CdGeMnO4 in Imma by r²SCAN+U+rVV10 => density ρ 5.99 g/cc, energy above the convex hull of competing phases 23 meV per atom
η-carbide CCr3Nb3, (311)-oriented surface, no spin by DFT-r2SCAN => surface energy σ 3.2 J/m^2
copper ruthenium oxide Cu2RuO4 in P-3m1 by DFT-r2SCAN => magnetization M 0.1 μB per atom
Ni3CuCd4Zn4 in Pm by r²SCAN+rVV10 => mean atomic volume 14 Å^3/atom
niobium vanadium sulfide Nb2VS4 in Pmmn by DFT-HSE06 => calculated energy gap 0.0 eV
manganese cobalt nickel germanide MnCo3Ni4Ge4 in P-3m1 by DFT-r2SCAN => maximum local moment m_max 3.56 μB, μ_0M 0.00 T, absolute spin polarisation at the Fermi level 0.00 %, energy advantage of parallel spin alignment over the best alternative arrangement -37 meV per magnetic atom
boron phosphide in Pa-3 by DFT-r2SCAN => density ρ 3.13 g/cc, crystal binding energy relative to isolated atoms 4.90 eV atom⁻¹ [experiment: BP (F-43m): cohesive energy = 984 kJ/mol (heats of formation); BP (cubic, F-43m): density = 2.9 g/cm³ (298 K)]
yttrium platinum germanide YPtGe in Pmmn by DFT-r2SCAN => ΔE_f -1.2 eV atom⁻¹
lanthanum thorium cobalt boride LaThCo4B4 in F222 by DFT-r2SCAN => magnetization M 0.0 μB per atom
yttrium copper aluminum phosphide YCuAlP in P4/nmm by r²SCAN+rVV10 => ΔE_f -0.7 eV atom⁻¹
AuCaCo2Cu2Ge2O12 in Pnnn by DFT-HSE06 => mean atomic volume 9 Å^3/atom
sodium zinc oxide Na2Zn2O3 in P41212 by DFT-r2SCAN => shear modulus 35 GPa, elastic modulus 91 GPa
Y3Fe4Si6 in Cmmm, double counting: fixed, bands: r2scan, kelvin: 600 by r²SCAN+DMFT at 600 K with a fixed double counting, paramagnetic => energy gap from paramagnetic DMFT 0.0 eV, largest long-time local moment (z component, paramagnetic DMFT) 1.00 μB, maximum root-mean-square z component of the instantaneous local moment in DMFT 1.95 μB
strontium molybdenum oxide Sr2MoO5 in P212121 by DFT-r2SCAN => calculated direct gap E_g^dir 3.22 eV
radium rhodium copper hydride RaRhCuH6 in C2/m by r²SCAN+rVV10 => mean atomic volume 12 Å^3/atom
aluminum nitride in Pa-3 by DFT-r2SCAN => ΔE_f -1.2 eV atom⁻¹ [experiment: AlN (hexagonal, P63mc): formation enthalpy = -318 kJ/mol (298 K)]
Co2CuInNiTi2Zn in P4/nmm by DFT-r2SCAN => mean atomic volume 13 Å^3/atom
intermetallic V11Mn8Al5 in P4/mmm by r²SCAN+DMFT at 600 K with a fixed double counting, paramagnetic => energy gap from paramagnetic DMFT 0.0 eV, maximum root-mean-square z component of the instantaneous local moment in DMFT 2.27 μB, largest long-time local moment (z component, paramagnetic DMFT) 1.12 μB
intermetallic TiNbFe4Sn2 in P4/mmm by DFT-PBEsol => compression modulus 195 GPa
intermetallic Ti2MnAl5 in P4/mmm by DFT-PBEsol => shear modulus 89 GPa, elastic modulus 214 GPa
strontium copper oxide SrCu4O3 in Pmmm by DFT-r2SCAN => mean atomic volume 13 Å^3/atom
intermetallic RhPdSn in Pnma, (100)-oriented surface by DFT-r2SCAN => work function Φ 4.6 eV
BaN8Si6 in Imm2 by r²SCAN+rVV10 => shear modulus 115 GPa, elastic modulus 283 GPa
intermetallic TiW7 in P4/mmm by the RPA on formation and cohesion (on r²SCAN's orbitals) (remark: from hcp Ti) => energy of formation from the elements within the RPA -0.04 eV atom⁻¹